DFT results

Formula	Case	Method	Remark	Result
Ba-doped polar orthorhombic ZrO2 (Pca2₁) with Ba on 3.12% of cation sites and charge-compensating vacancies on 1.56% of O sites	(111) film under +1% biaxial strain, one quasirandom Zr31BaO63 supercell, lowest of the unconstrained polarization-reversal paths found, 32 f.u. reversed	r2SCAN+rVV10	not checked against measurements	polarization reversal barrier 44.8 meV per formula unit
wurtzite AlN with Lu on 50% of the cation sites	stress-free, one quasi-random Al24Lu24N48 cell, lowest unconstrained path found for polarization reversal in 48 formula units	r²SCAN	not checked against measurements	polarization reversal barrier 44.3 meV per formula unit
wurtzite ZnO doped with 66.7% Mg on the cation sites	(0001) film under +1% biaxial strain, one quasirandom Mg32Zn16O48 supercell, lowest of the unconstrained polarization-reversal paths found, 48 f.u. reversed	r²SCAN	not checked against measurements	polarization reversal barrier 50.8 meV per formula unit
Zr-doped wurtzite GaN with Zr on 18.8% of cation sites and charge-compensating vacancies on 6.25% of cation sites	zero stress, single Ga36Zr9N48 SQS, lowest-energy unconstrained switching path found, 48 f.u. reversed	LDA	not checked against measurements	polarization reversal barrier 79.5 meV per formula unit
Sc,Ta-codoped polar orthorhombic HfO2 (Pca2₁) with 6.25% Sc and 6.25% Ta on the cation sites	unstressed, one Hf28Sc2Ta2O64 SQS, uniform polarization inversion, polar → tetragonal → reversed polar	LDA	not checked against measurements	polarization reversal barrier 79.2 meV per formula unit; ΔE between final and initial polarization states, E_final − E_initial, with dopants kept on their original sites -1.1 meV per formula unit; spontaneous polarisation along c, taken as half the switched charge 57.3 μC/cm²
wurtzite Al0.75Sc0.25N with B on 2.08% of the cation sites	stress-free, one quasi-random Al35Sc12BN48 cell, lowest unconstrained path found for polarization reversal in 48 formula units	r2SCAN+rVV10	not checked against measurements	polarization reversal barrier 68.4 meV per formula unit
ZrO2:(Y,F) in the polar Pca2₁ phase, 3.12% cation-site Y and 1.56% anion-site F	zero stress, single Zr31YO63F SQS, homogeneous polarization switching via Pbcm, O ions crossing the cation planes	LDA	not checked against measurements	polarization reversal barrier 130.6 meV per formula unit; ΔE between final and initial polarization states, E_final − E_initial, with dopants kept on their original sites -0.1 meV per formula unit; spontaneous polarisation along c, taken as half the switched charge 65.3 μC/cm²
polar orthorhombic (Pca21) Hf0.5Zr0.5O2 with Ce on 6.25% of the cation sites	(111) film at -3% biaxial strain, one quasi-random Hf15Zr15Ce2O64 cell, uniform polarization reversal with the polar and spacer layers swapping roles	HSE06 on r2SCAN+rVV10 geometries	not checked against measurements	polarization reversal barrier 9.0 meV per formula unit
Lu,Nb-codoped polar orthorhombic HfO2 (Pca2₁) with 6.25% Lu and 6.25% Nb on the cation sites	zero stress, single Hf28Lu2Nb2O64 SQS, lowest-energy unconstrained switching path found, 32 f.u. reversed	HSE06 on r2SCAN+rVV10 geometries	not checked against measurements	polarization reversal barrier 66.9 meV per formula unit
wurtzite AlN doped with 16.7% Lu on the cation sites	(0001)-oriented film at -3% epitaxial strain, biaxial, one Al40Lu8N48 special quasirandom structure, uniform switching through the hexagonal layered (h-BN-type) phase	LDA	not checked against measurements	polarization reversal barrier 596.0 meV per formula unit; ΔE between final and initial polarization states, E_final − E_initial, with dopants kept on their original sites 4.1 meV per formula unit; spontaneous polarisation along c, taken as half the switched charge 139.5 μC/cm²
polar orthorhombic (Pca21) HfO2 with Si on 6.25% of the cation sites	stress-free, one quasi-random Hf30Si2O64 cell, uniform polarization reversal through the tetragonal structure	r²SCAN	not checked against measurements; the tetragonal structure is distorted	polarization reversal barrier 30.8 meV per formula unit; ΔE between final and initial polarization states, E_final − E_initial, with dopants kept on their original sites 3.1 meV per formula unit; spontaneous polarisation along c, taken as half the switched charge 39.3 μC/cm²
wurtzite AlN with Ca on 8.33% of the cation sites and Si on 8.33% of the cation sites	(0001) film at 0% biaxial strain, one quasi-random Al40Ca4Si4N48 cell, lowest unconstrained path found for polarization reversal in 48 formula units	GGA-PBEsol	not checked against measurements	polarization reversal barrier 76.6 meV per formula unit
Y-doped polar orthorhombic ZrO2 (Pca2₁) with Y on 6.25% of cation sites and charge-compensating vacancies on 1.56% of O sites	(001)-oriented film at -2% epitaxial strain, biaxial, one Zr30Y2O63 special quasirandom structure, uniform switching in which polar layers become spacers and vice versa	r²SCAN	not checked against measurements	polarization reversal barrier 36.8 meV per formula unit; ΔE between final and initial polarization states, E_final − E_initial, with dopants kept on their original sites 21.9 meV per formula unit; spontaneous polarisation along c, taken as half the switched charge 51.9 μC/cm²
ZrO2:(Ga,F) in the polar Pca2₁ phase, 3.12% cation-site Ga and 1.56% anion-site F	zero stress, single Zr31GaO63F SQS, homogeneous polarization switching via Pbcm, O ions crossing the cation planes	HSE06 on r2SCAN+rVV10 geometries	not checked against measurements	polarization reversal barrier 155.8 meV per formula unit
o-ZrO2:Ce (Pca2₁, 12.5% of cations) with the dopants filling successive neighbouring cation planes stacked along [010]	polar–spacer layer exchange pathway, uniform ferroelectric switching in a Zr28Ce4O64 supercell at zero stress	r²SCAN	not checked against measurements	polarization reversal barrier 21.3 meV per formula unit; ΔE between final and initial polarization states, E_final − E_initial, with dopants kept on their original sites 0.0 meV per formula unit; spontaneous polarisation along c, taken as half the switched charge 44.2 μC/cm²
Ga,Ta-codoped polar orthorhombic ZrO2 (Pca2₁) with 3.12% Ga and 3.12% Ta on the cation sites	zero stress, single Zr30GaTaO64 SQS, lowest-energy unconstrained switching path found, 32 f.u. reversed	LDA	not checked against measurements	polarization reversal barrier 18.5 meV per formula unit